Task: estimate the DFT-r2SCAN result for monoclinic IrPbCa₂O₆ (space group Pc, no. 7).
Answer: calculated Eg^dir 0.46 eV

Q: What does DFT-HSE06 give for TlAlF4 (space group P4/mbm)?
A: The calculated Eg^dir is 5.45 eV.

Q: What does rev-vdW-DF2 give for KMoCl4 (space group C2)?
A: The calculated Eg^dir is 0.88 eV.

Task: estimate the DFT-HSE06 result for tetragonal PbSrS₂ (space group P4/mmm, no. 123).
Answer: calculated Eg^dir 1.34 eV

Task: estimate the DFT-HSE06 result for trigonal ZrMg₂I₆ (space group P3m1, no. 156).
Answer: calculated Eg^dir 1.20 eV

Task: estimate the DFT-HSE06 result for ZrNBr (space group R-3m).
Answer: calculated Eg^dir 3.06 eV

Task: estimate the DFT-HSE06 result for CsPS3 (space group C2221).
Answer: calculated Eg^dir 3.78 eV

Task: estimate the r2SCAN+U result for orthorhombic Fe₂MnO₂F₄ (space group Pnnm, no. 58).
Answer: calculated Eg^dir 2.35 eV

Task: estimate the DFT-HSE06 result for trigonal ThTl₂Cl₆ (space group P312, no. 149).
Answer: calculated Eg^dir 4.15 eV

Q: What does DFT-HSE06 give for orthorhombic TiBeRb₂O₄ (space group C222₁, no. 20)?
A: The calculated Eg^dir is 5.68 eV.

Q: What does DFT-r2SCAN give for monoclinic ZrCuRb₃S₄ (space group Cm, no. 8)?
A: The calculated Eg^dir is 2.79 eV.

Task: estimate the DFT-HSE06 result for rhombohedral Sr₄NaN₂I₃ (space group R3m, no. 160).
Answer: calculated Eg^dir 2.97 eV

Q: What does DFT-r2SCAN give for tetragonal CaLi₂GeO₄ (space group I4̄2m, no. 121)?
A: The calculated Eg^dir is 5.20 eV.

Task: estimate the DFT-HSE06 result for tetragonal BiF₃ (space group I4̄, no. 82).
Answer: calculated Eg^dir 5.67 eV

Q: What does DFT-HSE06 give for tetragonal LiH₄BO₄ (space group I4̄, no. 82)?
A: The calculated Eg^dir is 7.21 eV.

Task: estimate the HSEsol result for orthorhombic Lu₂O₂IF (space group Cmcm, no. 63).
Answer: calculated Eg^dir 5.45 eV, calculated band-gap energy (incl. SOC) 5.22 eV, mass per unit volume 7.28 g cm⁻³ and ΔE vs. competing phases 207 meV per atom

Q: What does DFT-PBE give for TlAg3Te2 (space group Pmmn)?
A: The calculated Eg^dir is 0.37 eV.

Q: What does DFT-HSE06 give for trigonal WK₄O₄Te (space group P3m1, no. 156)?
A: The calculated Eg^dir is 3.07 eV.

Task: estimate the DFT-HSE06 result for orthorhombic Ba₂OIBr (space group Ima2, no. 46).
Answer: calculated Eg^dir 4.46 eV

Task: estimate the DFT-r2SCAN result for monoclinic FeRa₂O₄ (space group C2/m, no. 12).
Answer: calculated Eg^dir 1.04 eV

Task: estimate the DFT-HSE06 result for tetragonal InLiRb₂I₆ (space group I4, no. 79).
Answer: calculated Eg^dir 2.20 eV

Task: estimate the DFT-PBE result for triclinic Hf₅Ca₂O₁₂ (space group P1, no. 1).
Answer: calculated Eg^dir 4.59 eV

Q: What does DFT-HSE06 give for TlHgInTe4 (space group I-4)?
A: The calculated Eg^dir is 0.73 eV.

Q: What does DFT-HSE06 give for LaF3 (space group R-3c)?
A: The calculated Eg^dir is 8.83 eV.
Measurements on LaF3 (P-3c1) find a band gap of 10.0 eV (approximate value).

Q: What does r2SCAN+U give for orthorhombic LiVO₆S (space group Pna2₁, no. 33)?
A: The calculated Eg^dir is 3.99 eV.

Task: estimate the DFT-HSE06 result for trigonal BaAs₂O₆ (space group P3̄1m, no. 162).
Answer: calculated Eg^dir 5.83 eV

Task: estimate the DFT-HSE06 result for monoclinic AlGaCdTe₄ (space group Pc, no. 7).
Answer: calculated Eg^dir 2.36 eV

Q: What does DFT-HSE06 give for rhombohedral NbTlF₆ (space group R3̄, no. 148)?
A: The calculated Eg^dir is 5.28 eV.

Q: What does DFT-HSE06 give for rhombohedral AlLuO₃ (space group R3̄c, no. 167)?
A: The calculated Eg^dir is 6.96 eV, the mass per unit volume is 8.40 g cm⁻³ and the ΔE vs. competing phases is 69 meV per atom.
When AlLuO3 (perovskite, Pnma) is measured, the density is 8.34 g/cm³ (single crystal).

Q: What does DFT-PBE give for cubic ZrCaF₆ (space group Fm3̄m, no. 225)?
A: The calculated Eg^dir is 6.90 eV.

Task: estimate the r2SCAN+U result for tetragonal MnCs₂F₄ (space group I4/mmm, no. 139).
Answer: calculated Eg^dir 4.34 eV

Q: What does DFT-HSE06 give for LaEuFe2O6 (space group Pmn21)?
A: The calculated Eg^dir is 2.45 eV and the mass per unit volume is 6.99 g cm⁻³.